Task: estimate the r2SCAN+rVV10 result for a zero-bias MIM junction of FE Hf₀.₅Zr₀.₅O₂(111) (Pca2_1) with Re(0001) on both sides (6 cation planes thick, ordered alloy, hcp Re strained to fit the film, abrupt single-domain model, polarization counted from cubic fluorite, at the interface that the polarization points toward) (remark: not checked against measurements).
Answer: areal density of contacts from the film's Zr to the electrode's Re 17.7 per nm², shortest length of contacts from the film's Zr to the electrode's Re 3.14 Å and mean length of contacts from the film's Zr to the electrode's Re 3.47 Å